ωB97X-D3(BJ) gives gaseous PI (name: phosphorus monoiodide) a zero-point energy of 0.025 eV and a harmonic wavenumber of 401 cm-1.

ωB97M-V/SMD//B3LYP-D4 with 12 explicit outer waters and a learned potential's vibrations gives the aqueous conversion of [Cu(CH5N)(H2O)3]⁺ (seesaw, singlet, ligand bound by 1 amine N) to [Cu(CH5N)(H2O)2]⁺ (T-shaped, singlet, ligand bound by 1 amine N) (balanced by liquid water; ligand, in any protonation state: methylamine) (remark: not checked against measurements; unsure by about 10 kJ/mol) a standard Gibbs energy change at 25 °C of 5.0 kJ/mol.